With rigid-ion Morse (force field), we obtain for ZrTiO4 (space group Cmmm) (+1.6% biaxial strain in the (100) plane, other dimensions held) an energy relative to the unstrained cell of 10.28 meV/atom and a mean in-plane stress, positive in tension of 8.508 GPa. Calculations on ordered WS₀.₇₅Se₁.₂₅ (space group P3m1) (uniaxial [0001] strain of +0.75%) with r2SCAN+rVV10 yield a calculated band gap of 0.84 eV. Calculations on Li2IrGa (space group F-43m) with optB88-vdW yield a density of states within about 0.2 eV of the Fermi level of 0.296 states/eV per atom and a mean Fermi velocity of 8.072 10⁵ m/s. Calculations on calomel (mercurous chloride) (biaxially strained by +1% in the (100) plane) with DFT (LDA) yield an electron effective mass of 0.57 electron masses.